Calculated properties

Formula  Case  Theory  ⁶⁹Ga quadrupole coupling constant [MHz]  η_EFG  Atomic spin population (Voronoi partitioning) [electrons]  s-projected spin magnetization within the atom's PAW sphere [electrons]  Local p-channel spin population (PAW-sphere projection) [electrons]  d contribution to the site's PAW-sphere spin magnetisation [electrons]
hexagonal gallium nitride  Ga-site Fe paired with Ga-site B, charge -1, spin 2, about C1 symmetry, nucleus: Ga with 4 N at 1.90 to 2.01 Å, 3.09 Å from the atom with the most spin  HSE  -17.3  0.29  0.007  0.001  0.002  0.003